First-principles data

Within WC, WMoN (space group P4/nmm) is found to have a calculated electronic band gap of 0.0 eV.
Within BLYP, WRh2Cu (space group #139) is found to have a formation energy per atom of -0.1 eV per atom.
SnHfO3 (space group #160) was studied in r²SCAN, where its calculated density equals 7.975 g/cc, its nearest-neighbor distance averaged over all atoms equals 2.058 Å, its cell length a equals 5.868 Å, its c-axis lattice parameter equals 7.231 Å and its ⟨dNN⟩ (Sn site, 6-fold coordination) equals 2.634 Å.
Ba2Al4Si3As (space group P-4m2) was studied in r²SCAN, where its calculated density equals 4.019 g/cc, its nearest-neighbor distance averaged over all atoms equals 2.785 Å, its cell length a equals 4.778 Å, its c-axis lattice parameter equals 9.806 Å and its ⟨dNN⟩ (As site, 4-fold coordination) equals 2.621 Å.